{"formula": "Sn on the W site at the (112)[1-10] symmetric tilt grain boundary in C11b WSi2", "case": "one segregated atom for every 0.82 nm² of boundary", "xc": "RPBE", "remark": "not checked against measurements", "lowest segregation energy, referenced to a substitutional site in bulk WSi2 (negative values favour segregation) [eV]": -2.44}